Relaxed structures from a DFT study of Ag on Al's site in Ga3AlP4 (P-43m)

They can include metastable forms and reference structures, such as a clean host or a free molecule. Learned potentials proposed many of the starting structures, and made any amorphous part.

A periodic cell (AgAl5Ga18P24, charge +3, net moment 1 μB), relaxed in DD-RSH-CAM:
48
Lattice="-5.4595 -5.4595 5.4595 -5.4595 5.4595 5.4595 -5.4595 0 -10.9189" pbc="T T T"
P -6.819 1.367 -6.8
Ga -8.159 -2.72 -5.516
Al -5.461 -0.013 -5.442
Ga -8.167 2.74 -5.413
P -6.837 -1.37 -4.092
P -9.552 1.375 -4.106
P -9.476 -4.05 -4.026
Ga -2.774 -0.066 -2.762
Ga -10.963 -2.726 -2.72
Ga -8.186 0.003 -2.735
Ga -5.462 2.715 -2.716
Ga -10.848 2.755 -2.732
P -14.901 -1.369 -1.456
P -6.822 -4.08 -1.367
P -9.538 -1.368 -1.372
P -4.141 -1.358 -1.365
P -12.261 1.378 -1.39
P -6.82 1.352 -1.354
P -9.549 4.112 -1.337
Ga -8.193 -2.742 -0.001
Al -10.902 0.004 -0.014
Al -5.48 -0.002 0.015
Ga -8.186 2.709 -0.003
P -6.827 4.116 1.339
P -9.565 -4.085 1.363
P -12.242 -1.354 1.36
P -6.84 -1.378 1.379
P -9.553 1.356 1.353
P -4.122 1.377 1.383
P -1.486 -1.373 1.462
Ga -5.414 -2.732 2.721
Ga -8.194 0.001 2.733
Ga -10.921 2.713 2.712
Ga -5.525 2.751 2.722
Ga -13.606 -0.067 2.757
Ga -2.791 0.059 2.791
P -6.915 -4.053 4.035
P -9.553 -1.362 4.087
P -4.122 -1.365 4.12
P -6.825 1.376 4.102
Al -10.921 -0.006 5.438
Ga -8.206 2.744 5.404
Ga -8.224 -2.713 5.505
Al -5.46 0.028 5.459
Ag -5.461 5.42 5.461
P -6.798 -1.363 6.795
P -9.559 1.368 6.804
Ga -8.124 0.054 8.121

A periodic cell (AgAl5Ga18P24), relaxed in DD-RSH-CAM:
48
Lattice="-5.4595 -5.4595 5.4595 -5.4595 5.4595 5.4595 -5.4595 0 -10.9189" pbc="T T T"
P -6.871 1.37 -6.819
Ga -8.212 -2.797 -5.451
Al -5.511 -0.01 -5.487
Ga -8.205 2.797 -5.469
P -4.158 1.366 -4.153
P -6.855 -1.377 -4.114
P -9.579 1.409 -4.115
P -9.466 -4.182 -3.988
Ga -13.544 0 -2.819
Ga -8.217 0.01 -2.758
Ga -2.825 -0.025 -2.822
Ga -10.91 -2.793 -2.739
Ga -5.482 -2.732 -2.733
Ga -5.457 2.729 -2.729
Ga -10.93 2.791 -2.739
P -9.568 -1.366 -1.378
P -4.132 -1.356 -1.376
P -12.261 1.366 -1.377
P -6.833 1.35 -1.378
P -9.557 4.097 -1.34
Ga -8.201 -2.722 -0.002
Al -10.914 0 0.001
Al -5.486 -0.002 0.001
Ga -8.198 2.704 -0.002
P -6.842 4.097 1.338
P -12.268 -1.356 1.375
P -6.83 -1.372 1.377
P -9.562 1.352 1.378
P -4.139 1.368 1.374
P -1.485 -1.281 1.477
Ga -5.485 -2.797 2.736
Ga -5.467 2.792 2.736
Ga -13.572 -0.024 2.821
Ga -8.18 0.009 2.754
Ga -2.854 0.008 2.816
P -6.938 -4.18 3.991
P -9.547 -1.371 4.111
P -6.819 1.408 4.113
P -4.168 -1.425 4.151
P -12.242 1.369 4.152
Ga -8.19 -2.793 5.442
Al -10.89 -0.006 5.486
Al -5.469 0.018 5.459
Ga -8.187 2.799 5.464
Ag -5.47 5.444 5.458
P -6.77 -1.425 6.763
P -9.523 1.371 6.817
P -9.453 -1.283 9.444

A periodic cell (AgAl5Ga18P24), relaxed in DD-RSH-CAM:
48
Lattice="-5.4595 -5.4595 5.4595 -5.4595 5.4595 5.4595 -5.4595 0 -10.9189" pbc="T T T"
P -6.836 1.339 -6.826
Ga -8.171 -2.737 -5.484
Al -5.472 -0.008 -5.475
Ga -8.173 2.741 -5.467
P -6.828 -1.356 -4.107
P -9.572 1.388 -4.114
P -4.125 1.362 -4.118
P -9.461 -4.077 -4.047
Ga -13.59 -0.007 -2.773
Ga -8.213 0.005 -2.75
Ga -2.782 -0.018 -2.763
Ga -10.936 2.768 -2.754
Ga -10.935 -2.764 -2.745
Ga -5.476 -2.736 -2.736
Ga -5.463 2.724 -2.726
P -14.906 -1.352 -1.42
P -9.571 -1.37 -1.371
P -4.129 -1.365 -1.369
P -12.259 1.358 -1.376
P -6.838 1.351 -1.368
P -9.561 4.092 -1.361
P -6.816 -4.096 -1.343
Ga -8.2 -2.726 -0.001
Al -10.918 -0.003 0.002
Al -5.481 -0.003 -0.003
Ga -8.198 2.718 -0.001
P -12.269 -1.366 1.368
P -6.828 -1.37 1.37
P -1.493 -1.355 1.423
P -9.559 1.351 1.367
P -4.14 1.36 1.372
P -6.837 4.094 1.362
Ga -5.464 -2.764 2.742
Ga -8.185 0.005 2.748
Ga -13.616 -0.022 2.761
Ga -2.807 -0.003 2.768
Ga -5.459 2.772 2.751
P -6.936 -4.078 4.048
P -9.574 -1.353 4.105
P -4.143 -1.382 4.131
P -6.824 1.389 4.111
Ga -8.228 -2.735 5.474
Al -10.929 -0.005 5.474
Al -5.47 0.013 5.459
Ga -8.223 2.74 5.463
Ag -5.47 5.416 5.46
P -6.796 -1.384 6.784
P -9.563 1.34 6.825
